Simulation summary

We ran r2SCAN meta-GGA on tetragonal CaPdPtSi₂ (I4̄m2) and found that its nearest neighbours (Si–Si) is 2.41 Å, its nearest neighbours (Pd–Si) is 2.45 Å, its nearest neighbours (Pt–Si) is 2.45 Å and its nearest neighbours (Ca–Si) is 3.20 Å. When monoclinic TlGaP₂S₇ (C2) is calculated with r2SCAN meta-GGA, the energy above hull is 38 meV/atom, the cohesive energy is 3.38 eV/atom, the density is 3.52 g/cm³ and the formation energy with spin-orbit coupling is -0.418 eV/atom. When hexagonal La₂NiPdSb₂ (P6̄m2) is calculated with r2SCAN meta-GGA, the mean Bader charge (La) is 1.59 e, the mean Bader charge (Ni) is -0.50 e, the mean Bader charge (Pd) is -0.87 e and the mean Bader charge (Sb) is -0.90 e. When monoclinic La₃Co₂Si₃ (P2₁/m) is calculated with r2SCAN meta-GGA, the elastic constant (C11) is 129 GPa, the elastic constant (C12) is 44.9 GPa, the elastic constant (C13) is 29.3 GPa, the elastic constant (C22) is 126 GPa, the elastic constant (C23) is 29.1 GPa and the elastic constant (C33) is 73.0 GPa.